First-principles data

compound  system  method  remark  result
KBr(001) with a Ru(0001) overlayer  -  r2SCAN+rVV10  -  interface distance d_int 2.87 Å
Pb_Si at the GaP/Si(001) heterointerface  1.69 × 10¹⁴ atoms per square centimeter  HSE06 hybrid DFT  -  energy change on moving the impurity from the main interface site to a substitutional site in the silicon interior 0.04 eV; E_rel (substitutional, Si atomic layer 3, main interface site = 0) 0.01 eV; total energy with the impurity replacing Si in the first atomic layer of Si minus that with it at the main interface site 0.00 eV
Pm-3m TiIr3(100) on Pm-3m SrZrO3(100)  -  r2SCAN+rVV10  this method failed a lab check: work of separation  work of interfacial separation 2.01 J m-2
KTa0.25Nb0.75O3/PbHfO3 heterojunction (substrate: KTa0.25Nb0.75O3(001))  -  a dielectric-dependent hybrid + SOC  this method failed a lab check: barrier for electrons  conduction band offset E_c(PbHfO3) − E_c(KTa0.25Nb0.75O3) 0.773 eV
Ta5B6/Ga2AsP(001) Schottky contact  -  r2SCAN meta-GGA  -  areal energy density of the interface 1.67 J m-2
cubic InSb(100) on a cubic CdTe(100) substrate, fit 2  -  r2SCAN+rVV10 with dielectric-dependent hybrid r2SCAN band edges  this method missed its lab check  conduction band offset E_c(InSb) − E_c(CdTe) -0.92 eV
Zr2Pd/Si(111) Schottky contact  -  r2SCAN meta-GGA  -  areal energy density of the interface -0.39 J m-2
W(110) on GaPO4(01−12) (berlinite structure)  -  r2SCAN+rVV10 with HSE06 band edges  -  E_c − E_F at the interface 2.57 eV
cubic HoTe(100)/orthorhombic GeS(100) stack  -  r2SCAN+rVV10  -  shortest interatomic distance across the interface 2.70 Å; potential step due to the interface dipole -0.49 eV
tetragonal MnPd(001)/orthorhombic BaMgF4(010) stack  -  r2SCAN+rVV10  this method failed a lab check: work of separation  work of interfacial separation 0.54 J m-2
orthorhombic AlGaN2(100) [wurtzite (11-20)] on a wurtzite-derived Zn2PN3(100) substrate  -  r2SCAN+rVV10 with HSE06 band edges  -  valence band offset E_v(AlGaN2) − E_v(Zn2PN3) 0.21 eV; conduction band offset E_c(AlGaN2) − E_c(Zn2PN3) 0.39 eV
Pnma TiSi(001) on I41/amd YVO4(100)  -  r2SCAN+rVV10 with HSE06 band edges  this method failed a lab check: a barrier's change between two metals on one substrate  E_c − E_F at the interface 0.34 eV; E_F − E_v at the interface 4.11 eV